First-principles data

- AgLiMgO2 (C2/m, #12): DFT-PBEsol calculated bandgap 0.48 eV
- BiInSb2Se6 (Cm, #8): HSE06+D3(BJ) calculated bandgap 0.96 eV
- CaRuAl2 (P4/mmm, #123): HSE12+SOC calculated bandgap 0.00 eV
- HfTiSe2Te2 (Pm), on the lattice of HfZrSe2Te2: r²SCAN+D3(BJ) calculated bandgap 0.00 eV
- YInGe2O7 (C2, #5), under biaxial strain of +2% in the (001) plane: r²SCAN+rVV10+SOC calculated bandgap 3.47 eV
- KLiMgS2 (I-4m2, #119): CAM-B3LYP calculated bandgap 7.18 eV
- GaAl4N2P3 (I-4m2, #119), under biaxial strain of +0.8% in the (001) plane: DFT (r2SCAN) calculated bandgap 0.32 eV
- wurtz-kesterite Ag2ZnSiS4: AM05 calculated bandgap 1.75 eV [expt.: optical gap 3.28 eV]